First-principles data

With DFT (LDA), we obtain for In2NP [No. 115] (remark: doubtful: it includes the strain energy of another functional's geometry) an enthalpy of mixing ΔH_mix from the F-43m end members InP and InN of 152.7 meV per atom.